First-principles data

PBE predicts that AgCoAl2 (R3m) has a magnetic moment of 0.26 μB/atom.

PBE predicts that TiMn2As (I41/amd) has a magnetic moment of 0.00 μB/atom.

PBE predicts that V2Fe21B6 (Fm-3m) has a magnetic moment of 1.27 μB/atom.

PBEsol gives Li4CoCuIn2 (R3m) (+1.5% biaxial strain in the (11-20) plane) a magnetic moment of 0.03 μB/atom.

PBEsol gives Fe4Co5Ni (P4/mmm) (+3% uniaxial strain along [100], other dimensions held) a magnetic moment of 1.99 μB/atom.

PBE+U gives MnVO3F (Cmcm) a magnetic moment of 0.83 μB/atom.

PBEsol predicts that Fe2PtPd3Ni2 (Pmm2) (+1.6% biaxial strain in the (001) plane, other dimensions held) has a magnetic moment of 1.14 μB/atom.

LDA predicts that FeCoB2 (Pmn2_1) (+1.5% biaxial strain in the (010) plane) has a magnetic moment of 0.24 μB/atom.

PBE gives Hf4Co2C (Fd-3m) a magnetic moment of 0.00 μB/atom.

PBE+U gives Na2B2MnO6 (R-3) a magnetic moment of 0.27 μB/atom.

LDA gives CdZnV4O8 (F-43m) a magnetic moment of 0.14 μB/atom.

r²SCAN gives V2GeO4F2 (Pnma) (+1% biaxial strain in the (100) plane) a magnetic moment of 0.44 μB/atom.